Calculated properties

Calculations on CsMgScS3 (space group Cmcm) with DFT (r2SCAN) yield a BTE-calculated LTC along the a axis at 300 K using r2SCAN of 3.22 W/(m·K), a lattice thermal conductivity along the b axis at 300 K (BTE, r2SCAN) of 0.92 W/(m·K), a lattice thermal conductivity κ_L in the c direction at 300 K from the phonon BTE with the r2SCAN functional of 2.59 W/(m·K), a phonon mean free path at which the normalized cumulative κ_L reaches 0.5 (BTE with r2SCAN, T = 300 K) of 7.8 nm, an isotopically pure average lattice thermal conductivity at 300 K (r2SCAN, BTE) of 2.27 W/(m·K) and a proportion of heat-carrying phonon scattering due to four-phonon interactions in an r2SCAN BTE calculation at 300 K of 14.5 %. With DFT (r2SCAN), we obtain for Bi3W2AsO12 (space group #1) a BTE-calculated LTC along the a axis at 300 K using r2SCAN of 2.45 W/(m·K), a lattice thermal conductivity along the b axis at 300 K (BTE, r2SCAN) of 2.45 W/(m·K), a lattice thermal conductivity κ_L in the c direction at 300 K from the phonon BTE with the r2SCAN functional of 1.68 W/(m·K), a phonon mean free path at which the normalized cumulative κ_L reaches 0.5 (BTE with r2SCAN, T = 300 K) of 12.2 nm, an isotopically pure average lattice thermal conductivity at 300 K (r2SCAN, BTE) of 2.16 W/(m·K) and a proportion of heat-carrying phonon scattering due to four-phonon interactions in an r2SCAN BTE calculation at 300 K of 10.1 %. With DFT (r2SCAN), we obtain for MgHgSi2As4 (space group #82) a BTE-calculated LTC along the a axis at 300 K using r2SCAN of 3.85 W/(m·K), a lattice thermal conductivity along the b axis at 300 K (BTE, r2SCAN) of 3.85 W/(m·K), a lattice thermal conductivity κ_L in the c direction at 300 K from the phonon BTE with the r2SCAN functional of 3.07 W/(m·K), a phonon mean free path at which the normalized cumulative κ_L reaches 0.5 (BTE with r2SCAN, T = 300 K) of 62.1 nm, an isotopically pure average lattice thermal conductivity at 300 K (r2SCAN, BTE) of 3.64 W/(m·K) and a proportion of heat-carrying phonon scattering due to four-phonon interactions in an r2SCAN BTE calculation at 300 K of 22.2 %. With DFT (r2SCAN), we obtain for Cs3GeTe3 (space group #15) a BTE-calculated LTC along the a axis at 300 K using r2SCAN of 0.28 W/(m·K), a lattice thermal conductivity along the b axis at 300 K (BTE, r2SCAN) of 0.17 W/(m·K), a lattice thermal conductivity κ_L in the c direction at 300 K from the phonon BTE with the r2SCAN functional of 0.22 W/(m·K), a phonon mean free path at which the normalized cumulative κ_L reaches 0.5 (BTE with r2SCAN, T = 300 K) of 4.7 nm, an isotopically pure average lattice thermal conductivity at 300 K (r2SCAN, BTE) of 0.22 W/(m·K) and a proportion of heat-carrying phonon scattering due to four-phonon interactions in an r2SCAN BTE calculation at 300 K of 14.4 %. Calculations on In2AsP (space group #122) with r2SCAN+rVV10 yield a BTE-calculated LTC along the a axis at 300 K using r2SCAN of 35.56 W/(m·K), a lattice thermal conductivity along the b axis at 300 K (BTE, r2SCAN) of 35.56 W/(m·K), a lattice thermal conductivity κ_L in the c direction at 300 K from the phonon BTE with the r2SCAN functional of 33.79 W/(m·K), a phonon mean free path at which the normalized cumulative κ_L reaches 0.5 (BTE with r2SCAN, T = 300 K) of 845.6 nm, an isotopically pure average lattice thermal conductivity at 300 K (r2SCAN, BTE) of 35.06 W/(m·K) and a proportion of heat-carrying phonon scattering due to four-phonon interactions in an r2SCAN BTE calculation at 300 K of 34.6 %. Calculations on MgZnTeSe (space group #160) with r2SCAN+rVV10 yield a BTE-calculated LTC along the a axis at 300 K using r2SCAN of 14.99 W/(m·K), a lattice thermal conductivity along the b axis at 300 K (BTE, r2SCAN) of 14.99 W/(m·K), a lattice thermal conductivity κ_L in the c direction at 300 K from the phonon BTE with the r2SCAN functional of 11.01 W/(m·K), a phonon mean free path at which the normalized cumulative κ_L reaches 0.5 (BTE with r2SCAN, T = 300 K) of 110.3 nm, an isotopically pure average lattice thermal conductivity at 300 K (r2SCAN, BTE) of 14.31 W/(m·K) and a proportion of heat-carrying phonon scattering due to four-phonon interactions in an r2SCAN BTE calculation at 300 K of 15.7 %. Calculations on AgCuCdSiSe4 (space group #82) with DFT (r2SCAN) yield a BTE-calculated LTC along the a axis at 300 K using r2SCAN of 1.24 W/(m·K), a lattice thermal conductivity along the b axis at 300 K (BTE, r2SCAN) of 1.24 W/(m·K), a lattice thermal conductivity κ_L in the c direction at 300 K from the phonon BTE with the r2SCAN functional of 1.01 W/(m·K), a phonon mean free path at which the normalized cumulative κ_L reaches 0.5 (BTE with r2SCAN, T = 300 K) of 45.9 nm, an isotopically pure average lattice thermal conductivity at 300 K (r2SCAN, BTE) of 1.17 W/(m·K) and a proportion of heat-carrying phonon scattering due to four-phonon interactions in an r2SCAN BTE calculation at 300 K of 23.3 %. With DFT (r2SCAN), we obtain for AIS (AgInS2) (space group #115) a BTE-calculated LTC along the a axis at 300 K using r2SCAN of 1.74 W/(m·K), a lattice thermal conductivity along the b axis at 300 K (BTE, r2SCAN) of 1.74 W/(m·K), a lattice thermal conductivity κ_L in the c direction at 300 K from the phonon BTE with the r2SCAN functional of 0.89 W/(m·K), a phonon mean free path at which the normalized cumulative κ_L reaches 0.5 (BTE with r2SCAN, T = 300 K) of 7.9 nm, an isotopically pure average lattice thermal conductivity at 300 K (r2SCAN, BTE) of 1.46 W/(m·K) and a proportion of heat-carrying phonon scattering due to four-phonon interactions in an r2SCAN BTE calculation at 300 K of 42.4 %. With DFT (r2SCAN), we obtain for Zn2SiTe4 (space group #121) a BTE-calculated LTC along the a axis at 300 K using r2SCAN of 4.71 W/(m·K), a lattice thermal conductivity along the b axis at 300 K (BTE, r2SCAN) of 4.71 W/(m·K), a lattice thermal conductivity κ_L in the c direction at 300 K from the phonon BTE with the r2SCAN functional of 6.95 W/(m·K), a phonon mean free path at which the normalized cumulative κ_L reaches 0.5 (BTE with r2SCAN, T = 300 K) of 113.3 nm, an isotopically pure average lattice thermal conductivity at 300 K (r2SCAN, BTE) of 5.58 W/(m·K) and a proportion of heat-carrying phonon scattering due to four-phonon interactions in an r2SCAN BTE calculation at 300 K of 9.4 %. With DFT (r2SCAN), we obtain for Li2CdSnS4 (space group #31) a BTE-calculated LTC along the a axis at 300 K using r2SCAN of 7.81 W/(m·K), a lattice thermal conductivity along the b axis at 300 K (BTE, r2SCAN) of 3.32 W/(m·K), a lattice thermal conductivity κ_L in the c direction at 300 K from the phonon BTE with the r2SCAN functional of 5.70 W/(m·K), a phonon mean free path at which the normalized cumulative κ_L reaches 0.5 (BTE with r2SCAN, T = 300 K) of 89.4 nm, an isotopically pure average lattice thermal conductivity at 300 K (r2SCAN, BTE) of 5.78 W/(m·K) and a proportion of heat-carrying phonon scattering due to four-phonon interactions in an r2SCAN BTE calculation at 300 K of 12.0 %. In experiments on B6P (R-3m), the thermal conductivity is 0.38 W/(cm K) (rhombohedral) and the thermal conductivity is 0.38 W/(cm K), or 38 W/(m K) (polycrystal, 298 K, impure oligocrystalline sample). Calculations on boron subphosphide (B6P) (space group #166) with DFT (r2SCAN) yield a BTE-calculated LTC along the a axis at 300 K using r2SCAN of 209.30 W/(m·K), a lattice thermal conductivity along the b axis at 300 K (BTE, r2SCAN) of 209.30 W/(m·K), a lattice thermal conductivity κ_L in the c direction at 300 K from the phonon BTE with the r2SCAN functional of 188.66 W/(m·K), a phonon mean free path at which the normalized cumulative κ_L reaches 0.5 (BTE with r2SCAN, T = 300 K) of 525.5 nm, an isotopically pure average lattice thermal conductivity at 300 K (r2SCAN, BTE) of 227.45 W/(m·K) and a proportion of heat-carrying phonon scattering due to four-phonon interactions in an r2SCAN BTE calculation at 300 K of 0.9 %. Calculations on Mg6Se5S (space group #12) with DFT (r2SCAN) yield a BTE-calculated LTC along the a axis at 300 K using r2SCAN of 5.43 W/(m·K), a lattice thermal conductivity along the b axis at 300 K (BTE, r2SCAN) of 4.98 W/(m·K), a lattice thermal conductivity κ_L in the c direction at 300 K from the phonon BTE with the r2SCAN functional of 5.31 W/(m·K), a phonon mean free path at which the normalized cumulative κ_L reaches 0.5 (BTE with r2SCAN, T = 300 K) of 48.1 nm, an isotopically pure average lattice thermal conductivity at 300 K (r2SCAN, BTE) of 5.20 W/(m·K) and a proportion of heat-carrying phonon scattering due to four-phonon interactions in an r2SCAN BTE calculation at 300 K of 9.9 %.